[ωB97X-D3(BJ)] transition structure for formation of InH2Cl and SiH3Cl via gas-phase ligand exchange of InHCl2 with SiH4, on the singlet potential energy surface: Si-Cl distance (forming bond) = 2.38 Å, Mayer bond order (MBO) of the Si–Cl bond being formed = 0.63
[ωB97X-D3(BJ)] ligand-exchange TS, IrCl3 + SiH3N(CH3)2 → Ir(N(CH3)2)Cl2 + SiH3Cl, in the gas phase, on the singlet potential energy surface: Si-Cl distance (forming bond) = 2.13 Å, Mayer bond order (MBO) of the Si–Cl bond being formed = 0.92
[ωB97X-D3(BJ)] the gas-phase addition CrO2Cl2 + SiH2Cl2 → CrO(SiH2ClO)Cl3: silicon–chlorine distance across the broken bond in the product = 3.29 Å, Si–Cl Mayer bond order in the product (broken bond) = 0.04, newly formed Cr–Cl bond distance in the product = 2.24 Å, Mayer bond order between the newly bonded Cr and Cl atoms in the product = 1.02, newly formed Si–O bond distance in the product = 1.68 Å, Mayer bond order between the newly bonded Si and O atoms in the product = 0.94
[ωB97X-D3(BJ)] Al(CH3)2I···SiH2ClI product complex formed by gas-phase ligand exchange between Al(CH3)2Cl and SiH2I2, S = 0: separation of the silicon and chlorine atoms between which the reaction forms a bond = 2.10 Å, MBO of the Si–Cl bond that forms in the reaction = 0.97